DFT results

hydroxylated α-cristobalite SiO2(101) with 4.9 single silanols per nm², reaction O-GaMe2* + H2O → O-GaMe(OH)* + CH4 (co-reactant's ligand exchange; following O-H* + GaMe3 → O-GaMe2* + CH4; the grafted Ga is bonded to one O and one OH of the surface), 1.63 nm² cell | r2SCAN+rVV10 | lower limit of the transition-state imaginary frequency 1094 cm-1
Si(111), with one H on each top Si atom, etch step (*Si)3SiH + HF(g) + HF(g) → (*Si)3SiF + HF(g) + H2(g) (HF replacing H, with a second HF as the proton's relay), 1.15 nm² cell | r2SCAN+rVV10 | lower limit of the imaginary vibrational frequency at the transition state 1046 cm-1